Calculated properties

W3MoSi8 (C2/m) (at 8 GPa) was studied in LDA, where its electronic density of states near the Fermi level (within about 0.4 eV) equals 0.118 states/eV per atom.